Simulation summary

a free-standing (001) film of 6 cation layers cut from polar orthorhombic (Pca21) HfO2, polar axis c, 1×2 cell, with 2 × (OH⁻ added on the positive face and H⁺ added on the negative face), doped with 1 Ba for Hf and 1 O vacancy per 52 Å² cell, dopants in the outermost cation layer at the polarization's positive face / LDA on r2SCAN+rVV10 geometries (remark: not checked against measurements) / solution energy (taking up rock-salt BaO and giving off monoclinic HfO2): -1.888 eV per Ba